First-principles data

gaseous CN, name: cyano radical by r2SCAN-D4//ωB97X-D3(BJ) (remark: this method's mean absolute error is over its lab check's limit) => adiabatic electron affinity 3.78 eV
gaseous SbBr(NH2), name: amidobromoantimony by ωB97M-V//ωB97X-D3(BJ) (remark: not checked against measurements) => adiabatic electron affinity 1.57 eV
gaseous GeH3(OMe), name: methoxygermane by r2SCAN-D4//ωB97X-D3(BJ) (remark: not checked against measurements; the ion is at best metastable) => adiabatic electron affinity -0.47 eV, anion vertical detachment energy 1.21 eV
gaseous CrOF4, name: tetrafluorooxochromium by B2GP-PLYP-D3(BJ)//ωB97X-D3(BJ) (remark: not checked against measurements; spin-contaminated) => adiabatic electron affinity 4.43 eV, anion vertical detachment energy 4.43 eV
gaseous Co(CO)2, name: dicarbonylcobalt by PBE0-D3(BJ)//ωB97X-D3(BJ) (remark: not checked against measurements; the double hybrid and the other functionals disagree; a ground state's spin is unsure) => adiabatic electron affinity 0.88 eV, anion vertical detachment energy 1.00 eV
gaseous CHF2CN, name: difluoroacetonitrile by B2GP-PLYP-D3(BJ)//ωB97X-D3(BJ) (remark: not checked against measurements; the ion is at best metastable; a dipole-bound anion wouldn't show in this basis) => adiabatic EA (large bond elongation in the anion) -0.18 eV
gaseous SiHFI2, name: fluorodiiodosilane by CCSD(T)//ωB97X-D3(BJ) (remark: not checked against measurements) => adiabatic electron affinity 1.11 eV, anion vertical detachment energy 2.47 eV
gaseous GeH(OMe)3, name: trimethoxygermane by B2GP-PLYP-D3(BJ)//ωB97X-D3(BJ) (remark: not checked against measurements; the ion is at best metastable) => adiabatic electron affinity -0.36 eV, anion vertical detachment energy 1.77 eV
gaseous MoCp2, name: bis(cyclopentadienyl)molybdenum by PBE0-D3(BJ)//ωB97X-D3(BJ) (remark: not checked against measurements) => adiabatic electron affinity 0.49 eV, anion vertical detachment energy 0.56 eV
gaseous HfCl(NMe2)3, name: chlorotris(dimethylamido)hafnium by PBE0-D3(BJ)//ωB97X-D3(BJ) (remark: not checked against measurements; the ion is at best metastable; a dipole-bound anion wouldn't show in this basis) => adiabatic electron affinity -0.40 eV
gaseous SiH2(nPr), name: dihydrido(propyl)silicon by CCSD(T)//ωB97X-D3(BJ) => adiabatic electron affinity 1.25 eV
gaseous CH2=CF, name: 1-fluorovinyl radical by r2SCAN-D4//ωB97X-D3(BJ) (remark: this method's mean absolute error is over its lab check's limit) => adiabatic electron affinity 1.27 eV
gaseous Zr(OMe)3(CO), name: carbonyltrimethoxozirconium by ωB97M-V//ωB97X-D3(BJ) (remark: not checked against measurements) => adiabatic electron affinity 0.84 eV
gaseous ScCl2(SMe2), name: dichloro(dimethyl sulfide)scandium by ωB97M-V//ωB97X-D3(BJ) (remark: not checked against measurements; a ground state's spin is unsure) => adiabatic electron affinity 0.45 eV
gaseous Ru(EtCp)Me, name: (ethylcyclopentadienyl)(methyl)ruthenium by ωB97M-V//ωB97X-D3(BJ) (remark: not checked against measurements; a ground state's spin is unsure) => adiabatic electron affinity 0.38 eV, anion vertical detachment energy 0.63 eV
gaseous AlMe2(OEt), name: ethoxodimethylaluminium by ωB97M-V//ωB97X-D3(BJ) (remark: not checked against measurements; the ion is at best metastable) => adiabatic electron affinity -0.19 eV, anion vertical detachment energy 0.60 eV
gaseous GaMe3(PH3), name: trimethyl(phosphine)gallium by r2SCAN-D4//ωB97X-D3(BJ) (remark: not checked against measurements; the ion is at best metastable; a dipole-bound anion wouldn't show in this basis) => adiabatic electron affinity 0.00 eV
gaseous AlMe(OH2), name: aqua(methyl)aluminium by r2SCAN-D4//ωB97X-D3(BJ) (remark: not checked against measurements; more diffuse functions might bind the anion more; the ion is at best metastable; a dipole-bound anion wouldn't show in this basis) => EA (adiabatic, anion made up of loosely associated fragments) 0.18 eV
gaseous TeO2F2, name: difluorodioxotellurium by B2GP-PLYP-D3(BJ)//ωB97X-D3(BJ) => adiabatic electron affinity 3.29 eV
gaseous Co(O)H2, name: dihydridooxocobalt by r2SCAN-D4//ωB97X-D3(BJ) (remark: not checked against measurements; a species has a lower, rearranged form; a ground state's spin is unsure; the neutral has a lower form) => adiabatic electron affinity 2.34 eV
gaseous C2H5Br, name: bromoethane by ωB97M-V//ωB97X-D3(BJ) (remark: not checked against measurements) => EA (adiabatic, anion made up of loosely associated fragments) 0.50 eV, anion vertical detachment energy (anion consists of loosely bound fragments) 3.41 eV
gaseous SiF3(OH), name: trifluoro(hydroxy)silane by B2GP-PLYP-D3(BJ)//ωB97X-D3(BJ) (remark: not checked against measurements; the ion is at best metastable) => adiabatic electron affinity -0.71 eV, anion vertical detachment energy 2.01 eV
gaseous SiF4(thf), name: tetrafluoro(tetrahydrofuran)silicon by r2SCAN-D4//ωB97X-D3(BJ) (remark: not checked against measurements; the ion is at best metastable; a dipole-bound anion wouldn't show in this basis) => EA (adiabatic, anion made up of loosely associated fragments) -0.13 eV
gaseous SiH3(SH), name: (sulfanyl)silane by B2GP-PLYP-D3(BJ)//ωB97X-D3(BJ) (remark: not checked against measurements; the ion is at best metastable) => adiabatic electron affinity -0.59 eV, anion vertical detachment energy 1.09 eV